Crystal & Space group & Method & Remark & E$_{f}$ [eV atom⁻¹] \\
\hline
tetragonal Pb$_{2}$NbSnO$_{6}$ & I4/m & DFT (PBEsol) & - & -1.76 \\
rhombohedral Li$_{2}$MnNb$_{3}$O$_{8}$ & R3m & DFT (PBE) & doubtful: it includes the strain energy of another functional's geometry & -2.27 \\
orthorhombic Ta$_{2}$HfSi$_{6}$ & C222 & DFT (PBE) & - & -0.49 \\
tetragonal KAg$_{2}$BN$_{2}$ & I4/mmm & DFT (LDA) & - & -0.05 \\
tetragonal RbCuTiN$_{2}$ & P-4m2 & DFT (PBE) & doubtful: it includes the strain energy of another functional's geometry & -0.55 \\
Hf3AlC & Pm-3m & AM05+SOC & doubtful: it includes the strain energy of another functional's geometry & -0.52 \\
tetragonal SrAl$_{4}$ & I4/mmm & SevenNet-0 (machine-learned potential) & - & -0.24 \\
cubic Cu$_{3}$Sn$_{4}$O$_{12}$ & Im-3 & WC & doubtful: it includes the strain energy of another functional's geometry & -1.22 \\
tetragonal Tl$_{3}$BrI$_{2}$ & P4/mmm & PET-OMAD-S (machine-learned potential) & - & -0.75 \\
monoclinic InLiO & C2/m & DFT (PBE) & - & -1.06 \\
tetragonal Sr$_{2}$RuGeO$_{6}$ & I4/m & DFT (r2SCAN) & doubtful: it includes the strain energy of another functional's geometry & -2.21 \\
orthorhombic ordered AlAs$_{0.2}$Sb$_{0.8}$ & Imm2 & DFT (PBE) & - & -0.21 \\
trigonal SnTiSSe$_{3}$ & P3m1 & DFT (LDA) & doubtful: it includes the strain energy of another functional's geometry & -0.81 \\
orthorhombic GaB$_{3}$N$_{2}$P$_{2}$ & Pmm2 & DFT (r2SCAN) & doubtful: it includes the strain energy of another functional's geometry & -0.12 \\
trigonal Hf$_{2}$TiS$_{6}$ & P-3m1 & DFT (r2SCAN) & doubtful: it includes the strain energy of another functional's geometry & -1.71 \\
LiBiS3 & R-3c & DFT (r2SCAN) & doubtful: it includes the strain energy of another functional's geometry & -0.23 \\